Compound, Space group, System, Theory, Remark, Principal ¹⁷⁷Hf hyperfine value (smallest in size) [MHz], Principal ¹⁷⁷Hf hyperfine value (middle in size) [MHz], Principal ¹⁷⁷Hf hyperfine value (largest in size) [MHz]
monoclinic HfO₂, #14, "fluorine substitutional on oxygen complexed with a niobium substitutional on hafnium, charge 0, spin 1, on the O site with 3 Hf at a mean 2.08 Å, about C1 symmetry, nucleus: Hf with 7 O at 2.02 to 2.26 Å, 3.92 Å from the atom with the most spin", DFT-HSE06, hardly checked against measurements for such a metal; the isotropic part lacks core polarization, 3.20, 3.65, 4.06
HfZrO4, Pc, "La on Hf's site next to Y on Hf's site, polar orthorhombic phase, Hf and Zr in alternate (001) planes, charge -1, spin 1/2, about C1 symmetry, nucleus: Hf with 7 O at 2.05 to 2.19 Å, 3.12 Å from the atom with the most spin", DFT-HSE06, this charge is never the stable one; the isotropic part lacks core polarization, -7.38, -7.62, -8.30